Computed values

According to GGA-PBEsol, Cl substituting for Ti at the (131) twin boundary in C54 TiSi2 (1.37 solute atoms per nm², with a the shortest axis and c the longest) (remark: not checked against measurements) has an E_seg (best site, relative to the matching site in bulk TiSi2, negative if bound) of -1.23 eV.